Simulation summary

With DFT-HSE06, we obtain for MgRh$_2$Si (magnesium rhodium silicide) in Fm$\bar{3}$m a DOS near E$_F$ (about ±0.2 eV) of 0.185 states/eV per atom and a ⟨v$_F$⟩ of 6.975 10⁵ m/s.